Relaxed structures from a DFT study of TiF4 adsorbed on bare cubic TaN(100), distorted

They can include metastable forms and reference structures, such as a clean host or a free molecule. Learned potentials proposed many of the starting structures, and made any amorphous part.

A slab (4 F, 48 N, 48 Ta and 1 Ti atoms), relaxed in r2SCAN+rVV10 with the first 32 atoms held:
101
Lattice="12.4087 0 0 0 12.4087 0 0 0 22" pbc="T T F"
N 0 0 5
N 3.102 0 5
N 6.204 0 5
N 9.306 0 5
Ta 1.551 1.551 5
Ta 4.653 1.551 5
Ta 7.755 1.551 5
Ta 10.858 1.551 5
N 0 3.102 5
N 3.102 3.102 5
N 6.204 3.102 5
N 9.306 3.102 5
Ta 1.551 4.653 5
Ta 4.653 4.653 5
Ta 7.755 4.653 5
Ta 10.858 4.653 5
N 0 6.204 5
N 3.102 6.204 5
N 6.204 6.204 5
N 9.306 6.204 5
Ta 1.551 7.755 5
Ta 4.653 7.755 5
Ta 7.755 7.755 5
Ta 10.858 7.755 5
N 0 9.306 5
N 3.102 9.306 5
N 6.204 9.306 5
N 9.306 9.306 5
Ta 1.551 10.858 5
Ta 4.653 10.858 5
Ta 7.755 10.858 5
Ta 10.858 10.858 5
Ta 6.426 0 7.141
N 4.719 1.359 7.106
N 10.893 1.397 7.141
N 1.544 1.722 7.137
N 7.72 1.746 7.105
Ta 6.001 3.112 7.144
Ta 12.271 3.142 7.124
N 1.59 4.473 7.089
N 7.731 4.469 7.111
N 10.819 4.813 7.136
N 4.665 4.853 7.107
Ta 0.137 6.159 7.131
Ta 6.411 6.207 7.142
N 4.664 7.544 7.099
N 10.864 7.592 7.122
N 1.537 7.896 7.117
N 7.733 7.954 7.104
Ta 6.004 9.283 7.149
Ta 12.271 9.305 7.12
N 1.559 10.679 7.145
N 7.726 10.664 7.11
N 4.715 11.032 7.109
N 10.874 11.04 7.145
Ta 0.164 12.402 7.111
Ta 9.177 0.01 7.207
Ta 3.259 3.094 7.205
Ta 9.153 6.212 7.2
Ta 3.244 9.287 7.211
Ta 9.424 9.313 7.244
Ta 3.024 12.405 7.222
Ta 9.412 3.107 7.255
Ta 2.953 6.2 7.285
Ta 1.684 1.426 9.237
Ta 4.55 1.462 9.223
Ta 7.853 1.585 9.213
Ta 10.757 1.657 9.237
Ta 4.582 4.645 9.198
Ta 7.87 4.59 9.212
Ta 4.608 7.801 9.193
Ta 7.851 7.812 9.202
Ta 7.84 10.845 9.211
Ta 10.758 10.768 9.232
Ta 4.536 10.929 9.223
Ta 1.675 10.972 9.242
N 0.022 3.075 9.321
Ta 10.75 4.54 9.318
Ta 1.675 4.716 9.287
N 12.347 6.204 9.303
Ta 1.657 7.658 9.347
Ta 10.735 7.89 9.284
N 0.007 9.341 9.325
N 0.012 0.001 9.351
N 6.237 0.001 9.39
N 6.177 3.086 9.378
N 6.257 6.204 9.353
N 6.175 9.336 9.4
N 3.095 3.069 9.534
N 9.302 6.214 9.467
N 9.349 0.006 9.57
N 3.249 6.23 9.642
N 3.065 9.304 9.567
N 9.236 3.058 9.822
N 9.224 9.358 9.776
N 3.137 12.406 9.917
F 11.143 4.897 11.303
F 11.093 7.641 11.341
F 1.389 4.816 11.362
Ti 0.217 6.393 11.418
F 0.906 7.106 12.9

A slab (4 F, 48 N, 48 Ta and 1 Ti atoms, net moment 2.1 μB), relaxed in r2SCAN+rVV10 with the first 32 atoms held:
101
Lattice="12.4087 0 0 0 12.4087 0 0 0 22" pbc="T T F"
N 0 0 5
N 3.102 0 5
N 6.204 0 5
N 9.306 0 5
Ta 1.551 1.551 5
Ta 4.653 1.551 5
Ta 7.755 1.551 5
Ta 10.858 1.551 5
N 0 3.102 5
N 3.102 3.102 5
N 6.204 3.102 5
N 9.306 3.102 5
Ta 1.551 4.653 5
Ta 4.653 4.653 5
Ta 7.755 4.653 5
Ta 10.858 4.653 5
N 0 6.204 5
N 3.102 6.204 5
N 6.204 6.204 5
N 9.306 6.204 5
Ta 1.551 7.755 5
Ta 4.653 7.755 5
Ta 7.755 7.755 5
Ta 10.858 7.755 5
N 0 9.306 5
N 3.102 9.306 5
N 6.204 9.306 5
N 9.306 9.306 5
Ta 1.551 10.858 5
Ta 4.653 10.858 5
Ta 7.755 10.858 5
Ta 10.858 10.858 5
Ta 2.883 0 7.142
Ta 9.143 -0.001 7.111
N 4.59 1.37 7.102
N 1.586 1.742 7.104
N 7.756 1.727 7.14
Ta 3.301 3.118 7.148
Ta 9.45 3.119 7.121
N 1.577 4.463 7.115
N 7.742 4.489 7.102
N 10.868 4.816 7.13
N 4.64 4.861 7.105
Ta 2.896 6.205 7.145
Ta 9.159 6.205 7.144
N 4.64 7.548 7.105
N 10.869 7.592 7.129
N 1.576 7.946 7.115
N 7.741 7.92 7.102
Ta 3.3 9.29 7.148
Ta 9.45 9.289 7.121
N 1.585 10.666 7.104
N 7.755 10.681 7.139
N 4.59 11.039 7.102
Ta 0.124 0 7.215
Ta 6.282 0 7.221
N 10.829 1.382 7.156
Ta 6.054 3.11 7.21
Ta 12.299 3.099 7.241
Ta 0.15 6.204 7.196
Ta 6.054 9.299 7.21
Ta 12.299 9.31 7.242
N 10.829 11.026 7.157
Ta 6.353 6.204 7.278
Ta 7.622 1.428 9.238
Ta 4.761 1.464 9.223
Ta 1.464 1.568 9.211
Ta 10.962 1.644 9.241
Ta 1.449 4.581 9.208
Ta 4.709 4.615 9.191
Ta 1.449 7.826 9.208
Ta 4.709 7.793 9.191
Ta 1.464 10.841 9.211
Ta 10.961 10.765 9.241
Ta 4.761 10.944 9.223
Ta 7.622 10.98 9.238
N 9.296 3.081 9.324
Ta 10.997 4.516 9.295
Ta 7.64 4.718 9.306
N 3.049 6.204 9.349
N 9.386 6.204 9.298
Ta 7.64 7.691 9.306
Ta 10.997 7.892 9.295
N 9.295 9.327 9.324
N 3.072 0 9.401
N 9.293 0 9.359
N 3.132 3.078 9.396
N 3.132 9.331 9.396
N 6.217 3.074 9.539
N 0.009 6.204 9.464
N 6.217 9.334 9.539
N 12.367 0 9.584
N 6.048 6.204 9.62
N 0.086 3.04 9.817
N 0.087 9.368 9.814
N 6.171 0 9.931
Ti 9.215 6.204 11.323
F 7.837 4.772 11.409
F 10.644 4.79 11.36
F 7.837 7.637 11.409
F 10.644 7.619 11.36

The free adsorbate (4 F and 1 Ti atoms), relaxed in r2SCAN+rVV10:
5
pbc="F F F"
Ti 0 0 -0.007
F 1.262 1.262 -0.02
F -1.262 -1.263 0.024
F 1.262 -1.262 -0.02
F -1.262 1.262 0.024

A slab (4 F, 48 N, 48 Ta and 1 Ti atoms), relaxed in rev-vdW-DF2 with the first 32 atoms held:
101
Lattice="12.4534 0 0 0 12.4534 0 0 0 22.0792" pbc="T T F"
N 0 0 5.018
N 3.113 0 5.018
N 6.226 0 5.018
N 9.339 0 5.018
Ta 1.557 1.557 5.018
Ta 4.67 1.557 5.018
Ta 7.783 1.557 5.018
Ta 10.897 1.557 5.018
N 0 3.113 5.018
N 3.113 3.113 5.018
N 6.226 3.113 5.018
N 9.339 3.113 5.018
Ta 1.557 4.67 5.018
Ta 4.67 4.67 5.018
Ta 7.783 4.67 5.018
Ta 10.897 4.67 5.018
N 0 6.226 5.018
N 3.113 6.226 5.018
N 6.226 6.226 5.018
N 9.339 6.226 5.018
Ta 1.557 7.783 5.018
Ta 4.67 7.783 5.018
Ta 7.783 7.783 5.018
Ta 10.897 7.783 5.018
N 0 9.339 5.018
N 3.113 9.339 5.018
N 6.226 9.339 5.018
N 9.339 9.339 5.018
Ta 1.557 10.897 5.018
Ta 4.67 10.897 5.018
Ta 7.783 10.897 5.018
Ta 10.897 10.897 5.018
N 4.625 1.367 7.141
N 1.567 4.486 7.146
N 7.752 4.511 7.138
N 4.654 4.855 7.131
N 4.654 7.598 7.131
N 7.751 7.942 7.138
N 1.567 7.968 7.146
N 4.625 11.085 7.141
Ta 0.121 0 7.227
Ta 2.92 0 7.175
Ta 9.183 -0.001 7.151
N 10.865 1.398 7.167
N 1.572 1.736 7.15
N 7.779 1.728 7.165
Ta 3.282 3.11 7.186
Ta 6.075 3.11 7.226
Ta 9.462 3.144 7.176
N 10.906 4.83 7.151
Ta 0.128 6.227 7.23
Ta 2.921 6.227 7.166
Ta 9.192 6.227 7.205
N 10.907 7.623 7.15
Ta 3.282 9.343 7.186
Ta 6.074 9.343 7.226
Ta 9.461 9.309 7.176
N 1.572 10.717 7.15
N 7.778 10.725 7.165
N 10.865 11.055 7.167
Ta 6.322 0 7.256
Ta 12.332 3.113 7.26
Ta 6.368 6.226 7.261
Ta 12.331 9.34 7.261
Ta 4.705 4.623 9.234
Ta 4.705 7.831 9.234
Ta 4.731 1.519 9.257
Ta 7.675 1.461 9.271
Ta 1.483 1.57 9.261
Ta 10.979 1.623 9.272
Ta 11.022 4.544 9.327
Ta 1.489 4.625 9.252
N 9.459 6.226 9.324
Ta 1.489 7.827 9.252
Ta 11.022 7.909 9.327
Ta 10.978 10.83 9.272
Ta 1.483 10.884 9.261
Ta 4.731 10.935 9.257
Ta 7.675 10.993 9.271
N 9.334 0 9.414
N 9.319 3.088 9.393
Ta 7.71 4.737 9.37
N 3.063 6.226 9.411
Ta 7.71 7.716 9.37
N 9.318 9.365 9.394
N 3.076 0 9.459
N 3.135 3.092 9.474
N 0.012 6.226 9.506
N 3.135 9.361 9.474
N 12.423 0 9.603
N 6.231 3.098 9.557
N 6.083 6.227 9.577
N 6.231 9.356 9.556
N 6.171 0 9.789
N 0.07 3.062 9.765
N 0.07 9.39 9.762
Ti 9.164 6.227 11.262
F 10.623 4.831 11.404
F 10.623 7.623 11.404
F 7.831 4.789 11.504
F 7.831 7.664 11.504

A slab (4 F, 48 N, 48 Ta and 1 Ti atoms), relaxed in vdW-DF2 with the first 32 atoms held:
101
Lattice="12.7711 0 0 0 12.7711 0 0 0 22.6424" pbc="T T F"
N 0 0 5.146
N 3.193 0 5.146
N 6.385 0 5.146
N 9.578 0 5.146
Ta 1.596 1.596 5.146
Ta 4.789 1.596 5.146
Ta 7.981 1.596 5.146
Ta 11.175 1.596 5.146
N 0 3.193 5.146
N 3.193 3.193 5.146
N 6.385 3.193 5.146
N 9.578 3.193 5.146
Ta 1.596 4.789 5.146
Ta 4.789 4.789 5.146
Ta 7.981 4.789 5.146
Ta 11.175 4.789 5.146
N 0 6.385 5.146
N 3.193 6.385 5.146
N 6.385 6.385 5.146
N 9.578 6.385 5.146
Ta 1.596 7.981 5.146
Ta 4.789 7.981 5.146
Ta 7.981 7.981 5.146
Ta 11.175 7.981 5.146
N 0 9.578 5.146
N 3.193 9.578 5.146
N 6.385 9.578 5.146
N 9.578 9.578 5.146
Ta 1.596 11.175 5.146
Ta 4.789 11.175 5.146
Ta 7.981 11.175 5.146
Ta 11.175 11.175 5.146
Ta 9.409 -0.001 7.316
N 4.721 1.393 7.316
N 1.675 1.781 7.312
Ta 9.696 3.26 7.33
N 1.666 4.597 7.337
N 7.951 4.659 7.312
N 4.795 4.997 7.321
N 4.795 7.773 7.321
N 7.95 8.112 7.312
N 1.665 8.174 7.337
Ta 9.695 9.51 7.331
N 1.674 10.989 7.312
N 4.721 11.377 7.316
Ta 0.139 0 7.407
Ta 2.955 0 7.366
N 11.126 1.45 7.373
N 8.005 1.789 7.385
Ta 3.434 3.202 7.362
Ta 6.217 3.187 7.412
N 11.237 4.944 7.381
Ta 0.191 6.385 7.391
Ta 2.979 6.386 7.361
Ta 9.494 6.386 7.438
N 11.238 7.827 7.381
Ta 3.434 9.568 7.362
Ta 6.216 9.584 7.412
N 8.005 10.981 7.385
N 11.125 11.321 7.373
Ta 6.467 0 7.468
Ta 12.714 3.18 7.473
Ta 6.539 6.385 7.54
Ta 12.713 9.59 7.474
Ta 4.913 1.492 9.522
Ta 1.468 1.675 9.528
Ta 11.318 1.75 9.549
Ta 1.468 4.646 9.533
Ta 4.872 4.762 9.493
N 3.172 6.385 9.542
Ta 4.872 8.009 9.492
Ta 1.469 8.123 9.533
Ta 11.318 11.021 9.55
Ta 1.468 11.097 9.528
Ta 4.913 11.279 9.522
N 3.179 0 9.601
N 9.51 0 9.591
Ta 7.819 1.443 9.555
N 3.228 3.17 9.635
N 9.622 3.205 9.58
Ta 11.386 4.63 9.623
Ta 7.91 4.884 9.638
N 9.741 6.385 9.584
Ta 7.91 7.886 9.638
Ta 11.385 8.141 9.623
N 3.228 9.601 9.635
N 9.622 9.566 9.58
Ta 7.818 11.328 9.554
N 0.064 6.385 9.714
N 12.713 0 9.785
N 6.41 3.183 9.786
N 6.409 9.588 9.785
N 6.21 6.386 9.942
N 6.34 0 10.271
N 0.096 3.107 10.304
N 0.096 9.663 10.302
Ti 9.413 6.386 11.563
F 10.906 4.978 11.706
F 10.906 7.794 11.706
F 8.068 4.913 11.809
F 8.068 7.858 11.809
